{"compound": "amorphous In-Ga-Zn oxide (In:Ga:Zn = 2:3:1)", "system": "O atom (of a hydroxyl; neighbours Ga at 1.89 Å (which has 4 O), Ga at 1.92 Å (5 O); H at 0.972 Å; 0.97 Å from the defect) at interstitial H (charge -1; as a hydroxyl; nearest metals Ga at 2.6 Å, Ga at 2.6 Å, Ga at 2.8 Å, Ga at 3.4 Å and Zn at 3.4 Å)", "method": "LAK ΔSCF on r2SCAN geometries", "remark": "a learned potential made the glass; it may ionize in a larger cell; metals trap two of the electrons, and in HSE06 such forms are almost never as stable as charge +1; without the cell's charged background, about 0.2 eV higher per unit of positive charge", "EB(O 1s) − ⟨EB(O 1s, defect-free film)⟩ [eV]": 2.38}
{"compound": "BH2* on Rh(111) bearing 2.5 pre-adsorbed N,N′-dimethylacetamidinate (Me-amd) ligands per nm²", "system": "1.57 nm² cell, Me-amd: N,N'-dimethylacetamidinate", "method": "RPBE//rev-vdW-DF2", "remark": "the same calculation in rev-vdW-DF2 missed its lab check on clean surfaces; the clean surface's cell may differ in width", "change in adsorbate binding energy from the clean surface (positive = weakened, negative = strengthened) [eV]": 0.12}
{"compound": "amorphous In-Ga-O with In:Ga = 1:2", "system": "O atom (bonded to 1 In and 2 Ga; 2.52 Å from the defect) at interstitial H (charge -1; as H on metal; nearest metals Ga at 1.7 Å, Ga at 1.9 Å, In at 3.3 Å, Ga at 3.4 Å and Ga at 3.4 Å)", "method": "LAK on r2SCAN geometries", "remark": "such values missed their lab check; a learned potential made the glass; usually not the lowest form at this charge", "¹⁷O quadrupole coupling C_Q (eQV_zz/h) [MHz]": 5.49}
{"compound": "OH-terminated α-Al2O3(0001) with terminal and bridging OH densities of 5.1 and 5.1 nm⁻², respectively", "system": "surface O atom (bonded to 2 H and Al; donating an H bond to O; 0.3 Å below the adsorbate-free surface's top heavy atom) beside intact adsorbed EtOH, coverage 0.73 per nm²", "method": "r2SCAN ΔSCF on r2SCAN+rVV10 geometries", "remark": "a bond of the surface opens", "binding energy Eb of the oxygen 1s level with respect to the vacuum level of the surface without adsorbates (calibrated to one measured line) [eV]": 539.80, "oxygen 1s core-electron binding energy shift (ΔCEBE) from the same level in the substrate [eV]": 3.28, "initial-state contribution to the O 1s core-level shift relative to the substrate peak [eV]": 2.14, "final-state contribution to the O 1s core-level shift relative to the substrate peak [eV]": 1.14}
{"compound": "clean AlN(0001) with a 2×2 Al-adatom reconstruction", "system": "reaction AlCl3(g) → AlCl2* + Cl* (dissociative adsorption; AlCl2 goes to the Al adatom and Cl to the Al rest atom) at an adatom and the nearest rest atom (bare Al and bare Al), 1.00 nm² cell", "method": "HSE06-D3(BJ)//r2SCAN+rVV10", "remark": "not checked against measurements", "E_ads before reaction (negative = bound) [eV]": -3.70}
{"compound": "GaP (F-43m) with Ge on 1.56% of the P sites (3.9×10²⁰ cm⁻³)", "system": "periodic array of neutral dopants, at the undoped r2SCAN lattice, no spin-orbit coupling", "method": "r²SCAN", "remark": "the same calculation in HSE06 missed its lab check", "computed energy gap change due to doping, between the band edges of host character [eV]": -0.122}
{"compound": "a Si dangling bond (backed by two Si and one O) near the interface of HfSiO4 on Si(001)", "system": "0.7 Å into the Si from interface 1, the upper (001) face of Si against HfSiO4, total charge 0, reaction: Si• + HF → Si-F + H", "method": "LC-ωPBE", "remark": "one path at one site in one model; not checked against measurements", "E(separated products) − E(separated reactants) [eV]": -0.26}
{"compound": "amorphous In-Zn-O with In:Zn = 2:1", "system": "Zn atom (bonded to 5 O at 2.03 to 2.25 Å) (the higher in coupling of 2 such), defect-free, quenched sample 5", "method": "LAK on r2SCAN geometries", "remark": "such values missed their lab check; a learned potential made the glass", "electric quadrupole interaction constant C_Q(⁶⁷Zn) [MHz]": 20.7}
{"compound": "MoF6 adsorbed at 6.5 CH3 nm⁻² precoverage on the Si-terminated tetragonal MoSi2(112) surface", "system": "1.24 nm² cell", "method": "rev-vdW-DF2", "remark": "this method missed its lab check on clean surfaces; the surface itself rearranges; the layer rearranges into a higher form than its reference, and a lower one may exist; the layer has a lower arrangement that the search missed; may include a further rebuilding of the surface", "chemisorption or physisorption energy (negative if bound) [eV]": -0.95}
{"compound": "α-cristobalite SiO2(101) with a single-silanol density of 4.9 nm⁻²", "system": "band of the rock of CH3 bonded to Al (mixed with the motion of the slab's own bonds; 3 modes per cell) at the reacting site after the step O-SiMe3* + AlMe3 → O-AlMe2* + SiMe4 (earlier: SiMe3(NMe2) binds at O-H and loses NMe2 as HNMe2), 1.6 nm² cell", "method": "GGA-PBEsol", "remark": "not checked against measurements; the product may have lower forms; less sure, as it couples to atoms that were held", "infrared intensity I⊥ (per cell, field perpendicular to the surface plane) [km/mol]": 8.6}
{"compound": "CH3CCHC(CH3)O adsorbed on Al/Cu-terminated η2-CuAl(001) (axes b < c < a)", "method": "optB88-vdW//rev-vdW-DF2", "remark": "the same calculation in rev-vdW-DF2 missed its lab check", "formation energy referenced to gas-phase CH4, H2O and H2 [eV]": 3.45}
{"compound": "copper", "space_group": "Fm-3m", "system": "cleavage along a (100) plane doped with Ga at Cu sites, 3.92 Ga per nm² or 1 per 4 primitive cells of the plane, neutral cell, cut between atomic planes 1.79 Å apart", "method": "PBEsol on rescaled r2SCAN geometries", "remark": "not checked against measurements", "rigid ΔW_sep per Ga atom (doped minus pure crystal) [eV]": -0.41, "maximum traction under rigid separation (estimated at the r2SCAN peak-traction opening) [GPa]": 23.1, "relative change in peak traction compared with the pure crystal, estimated at the r2SCAN peak opening [%]": -7.4}
{"compound": "amorphous In-Ga-Zn-O (In:Ga:Zn = 3:1:1)", "system": "O atom (of a hydroxyl; neighbours Ga at 1.99 Å (which has 6 O), In at 2.21 Å (5 O), In at 2.51 Å (6 O); H at 0.982 Å; 0.98 Å from the defect) at interstitial H (charge +1; as a hydroxyl; nearest metals Ga at 2.4 Å, In at 2.6 Å, In at 2.7 Å, Zn at 2.8 Å and In at 3.0 Å), 1 eV broadening, energy scale calibrated to ZnO's measured peak", "method": "LAK with a full core hole on r2SCAN geometries", "remark": "such values missed their lab check; a learned potential made the glass", "oxygen K-edge photoabsorption onset (defined by σ reaching 0.25 Mb) [eV]": 533.36, "absorption-weighted mean photon energy ⟨E⟩ at the O K edge from 528 to 548 eV [eV]": 539.46, "E_peak (O K-edge XAS, peak 1 of 2) [eV]": 536.6, "energy of the 2nd of 2 peaks in the O K-edge XANES [eV]": 539.7}
{"compound": "(111)-cut slab of cubic ZrO2 (P-43m) with 5 cationic layers and vacuum on both sides", "system": "at -4.5% biaxial strain, bare, held to its symmetry", "method": "PBEsol on r2SCAN+rVV10 geometries", "remark": "not checked against measurements; keeps its phase only while its symmetry is held", "surface energy σ (mean of both faces, relative to the equally strained crystal) [J m-2]": 0.75, "total energy referenced to the zero-strain bulk monoclinic phase (space group P21/c) [meV per cation]": 383.0, "ΔE_vac (P+ surface minus P− surface) [eV]": 0.34}
{"compound": "disilicon dinitride oxide", "space_group": "Cmc2_1", "system": "Bi dopant on a Si site (Bi_{Si}), net spin 0 μB at charge -1 and 1 μB at charge -2", "method": "HSE", "remark": "it has rearranged away from the named sites; one charge is never the lowest (negative U)", "offset ΔQ of the potential energy curve minima for charge states -1 and -2 [amu^½ Å]": 6.08, "maximum ionic displacement between the -1 and -2 charge states [Å]": 0.38}
{"compound": "pristine (010) surface of β-Ga2O3", "system": "ordered monolayer of the thiol C6H6S (R-SH → RS* + H*, R = phenyl, H* on a surface anion), 2.91 molecules per nm², 2 per cell", "method": "rev-vdW-DF2", "remark": "this kind of calculation missed its lab check; such tilts were far too large", "average chain tilt angle with respect to the surface normal [deg]": 50}
{"compound": "rock salt AlN with Be on 12.5% of the cation sites and Ti on 12.5% of the cation sites", "system": "stress-free, one quasi-random Al36Be6Ti6N48 cell", "method": "r2SCAN+rVV10", "remark": "this method missed its lab check", "energy relative to the wurtzite phase [meV per formula unit]": 227.6}
{"compound": "amorphous In-Ga-Zn-O (In:Ga:Zn = 2:1:2)", "system": "O atom (bonded to 1 In, 1 Ga and 2 Zn at 1.87 to 2.57 Å), defect-free, quenched sample 6", "method": "r2SCAN with semicore states", "remark": "such values missed their lab check; a learned potential made the glass", "¹⁷O quadrupole coupling C_Q (eQV_zz/h) [MHz]": -2.80}
{"compound": "Ca-doped Pbcn HfO2 with 3.12% of the cation sites substituted, charge-compensating vacancies on 1.56% of the O sites and additional uncompensated vacancies on 3.12% of the O sites", "system": "stress-free, one quasi-random Hf31CaO61 cell", "method": "HSE06 on r2SCAN+rVV10 geometries", "remark": "not checked against measurements", "HOMO energy relative to the polar Pca2_1 phase, anion-aligned [eV]": 0.32, "lowest unoccupied level relative to that of the polar Pca21 phase, aligned at the anions [eV]": -0.35}
{"compound": "Hf-site Ge near the a-HfO2/a-SiO2 interface", "system": "0.1 Å into the amorphous HfO2 from interface 2, at a site bonded to 7 O", "method": "HSE", "remark": "one site in one model; the glass itself may hold the carrier; includes a wider rearrangement of the stack; involves a charge at which the stack's own anions bond to each other; this method missed its lab check", "Fermi level above the amorphous HfO2 VBM at which charge states +2 and 0 have equal formation energy [eV]": 0.93, "energy from the +2/0 transition level up to the amorphous HfO2 CBM [eV]": 4.62, "Fermi level above the amorphous SiO2 VBM at which charge states +2 and 0 have equal formation energy [eV]": 1.40, "energy from the +2/0 transition level up to the amorphous SiO2 CBM [eV]": 6.08}
{"compound": "amorphous Ga-Zn-O with Ga:Zn = 2:1", "system": "H atom (neighbours Ga at 1.60 Å (which has 3 O), Ga at 1.94 Å (4 O); nearest O at 2.40 and 2.60 Å) at an O vacancy with two H 3.4 and 5.8 Å away (charge +2; as one H on metal and a hydroxyl; the missing O was bonded to 2 Ga and 1 Zn; the metals nearest to the vacant site are Ga at 1.7 Å, Ga at 2.0 Å, Zn at 2.2 Å, Ga at 3.3 Å and Zn at 3.4 Å)", "method": "LAK on r2SCAN geometries", "remark": "such values missed their lab check, which had only other elements; a learned potential made the glass; includes a lasting rearrangement of the glass", "C_Q(²H) [MHz]": 0.067, "EFG asymmetry parameter η": 0.33}
{"compound": "amorphous Al3O3N", "system": "reaction Al-N + HCl → Al-Cl + H-N of one molecule with one Al-N bond, at one 1.89 Å bond picked as typical, with the attacked Al bonded to 2 O and 2 N, and the leaving N to 4 Al at angles of 95°, 105° and 127° to the bond", "method": "PBE0-D3(BJ) on r2SCAN+rVV10 geometries", "remark": "a learned potential made the glass; the molecule falls apart with no barrier", "computed product-state energy gap of the cell at the Gamma point [eV]": 5.58}
{"compound": "surface reaction C2H5_ads → CH3_ads + CH2_ads at the Co/Si-terminated (110) surface of CoSi2", "method": "optB88-vdW//rev-vdW-DF2", "remark": "the same calculation in rev-vdW-DF2 missed its lab check", "activation energy (Ea) relative to the adsorbed reactant state [eV]": 1.50}
{"compound": "amorphous In-Ga-Zn oxide (In:Ga:Zn = 1:2:1)", "system": "Zn atom (bonded to 5 O; 4.00 Å from the defect) at an O vacancy (charge 0; the missing O was bonded to 2 Ga and 2 Zn; nearest metals Ga at 1.3 Å, Zn at 1.8 Å, Zn at 2.0 Å, Ga at 2.4 Å and Ga at 3.2 Å)", "method": "r²SCAN", "remark": "not checked against measurements; a learned potential made the glass; includes a lasting rearrangement of the glass; with the core hole its sign may differ", "initial-state chemical shift of the Zn 1s binding energy from its mean in the defect-free film [eV]": -0.55, "defect-induced initial-state shift in the Zn 1s binding energy of the same atom [eV]": -0.03}
{"compound": "one Au adatom on Si(111):Cl (one Cl on each surface Si)", "method": "transition-state theory on PBEsol with r2SCAN+rVV10's prefactor", "remark": "the same calculation in r2SCAN+rVV10 missed its lab check on barriers; the adatom is metastable, as it's lower once it enters or rearranges the surface", "single-path hopping rate in the most favorable direction at 25 °C [s⁻¹]": 4.6e+06, "single-path hopping rate in the most favorable direction at 100 °C [s⁻¹]": 5.2e+07, "single-path hopping rate in the most favorable direction at 250 °C [s⁻¹]": 8.3e+08, "single-path hopping rate in the most favorable direction at 400 °C [s⁻¹]": 3.8e+09}
{"compound": "fluorinated ZnO(10-10) in the wurtzite structure, 11.9×10¹⁴ F/cm²", "system": "ligand transfer F* + SiBr(CH3)3 → Br* + SiF(CH3)3, which hands Br to a top Zn atom (originally bonded to 4 F and 1 O), 1.34 nm² cell", "method": "transition-state theory on RPBE//r2SCAN+rVV10", "remark": "r2SCAN+rVV10 missed its lab check on barriers; the barrier may be largely the molecule's release from another site; the surface is metastable, as it has a lower form", "log10 of the rate constant (s⁻¹) from the adsorbed state at 150 °C": -3.4, "log10 of the rate constant (s⁻¹) from the adsorbed state at 250 °C": -0.4, "log10 of the rate constant (s⁻¹) from the adsorbed state at 350 °C": 1.7}
{"compound": "zinc selenide", "system": "Se-on-Zn antisite (Se_{Zn}), net spin 0 μB at charge 0 and 1 μB at charge -1", "method": "DD-r2SCAN", "remark": "a lower electronic state was found; such values missed their lab check", "vertical photoionization energy for electron emission from charge state -1 [eV]": 1.86, "vertical emission energy for radiative hole capture at charge state -1 [eV]": 0.95}
{"compound": "wurtzite GaN", "space_group": "P63mc", "system": "S on N's site next to a vacancy of Ga, charge -1, C1 but nearly Cs symmetry, local vibrational mode: the 3rd highest of 4, in a phonon gap", "method": "r²SCAN", "vibration angle of the defect's S atom with respect to the c-axis [deg]": 53}
{"compound": "amorphous In2O3", "system": "In atom (bonded to 5 O at 2.03 to 2.46 Å), defect-free, quenched sample 7", "method": "LAK on r2SCAN geometries", "remark": "such values missed their lab check, which had only other elements; a learned potential made the glass", "¹¹⁵In quadrupolar coupling constant C_Q [MHz]": 272}
{"compound": "adsorbate-free Co(0001)", "system": "reaction F* + SiMe3* → SiMe3F (ligand's removal by a reducing agent's fragment; following SiMe3F → SiMe3* + F*; the grafted Si is bonded to three Co of the surface), 0.84 nm² cell", "method": "r2SCAN+rVV10", "ΔZPE‡ [eV]": -0.03, "difference in zero-point energy between the separated products and the reactant state (products minus reactant) [eV]": 0.02}
{"compound": "amorphous In-Zn-O with In:Zn = 1:1", "system": "O atom (bonded to 4 In; 3.45 Å from the defect) at an O vacancy holding one H (charge -1; as H on metal; the missing O was bonded to 1 In and 3 Zn; nearest metals Zn at 2.2 Å, Zn at 2.2 Å, Zn at 2.2 Å, In at 2.3 Å and Zn at 2.7 Å)", "method": "r²SCAN", "remark": "such values missed their lab check; a learned potential made the glass; it may ionize in a larger cell; metals trap two of the electrons, and in HSE06 such forms are almost never as stable as charge +1", "¹⁷O quadrupole coupling C_Q (eQV_zz/h) [MHz]": 1.45, "EFG asymmetry parameter η": 0.83}
{"compound": "borosilicate glass with four B to 15 Si (modelled as Si30B8O72)", "system": "reaction Si-O + H2 → Si-H + H-O of one molecule with one Si-O bond, at one 1.63 Å bond picked as typical, with the attacked Si bonded to 4 O, and the leaving O to 2 Si at an angle of 124° to the bond, with the molecule beside it, before it reacts", "method": "r2SCAN+rVV10", "remark": "the glass is a bond-switching model", "net atomic charge on the attacked Si (Bader) [e]": 3.25, "Bader charge on the leaving O atom [e]": -1.63, "partial charge (Bader) on the attacking H of the molecule [e]": 0.00, "Bader effective charge of the H atom that undergoes transfer [e]": 0.00}